formula, symmetry, theory, remark, result
Ba2Cu2HfSe5, "C2/m, #12", HISS, -, volume 25.3 Å^3/atom
Sr2LaBiO6, "R-3, #148", r2SCAN, without LO-TO splitting, highest optical phonon frequency at Γ 638 1/cm